* interstitial B at the Σ5 (310)[001] symmetric tilt grain boundary in bcc Mo, one B atom per 0.31 nm² of boundary, pulled along its normal at 0 K with the lateral lattice held, 52-site bicrystal 5.2 Å across at its narrowest with boundaries 13 Å apart, strain counted from the clean bicrystal's length: r2SCAN distance between the Mo-Mo neighbours that the load stretches most (at the highest stress) 3.96 Å, radius of the largest void, to the nearest nucleus (at the highest stress) 2.5 Å, largest lateral slip between neighbouring atoms (at the highest stress) 0.7 Å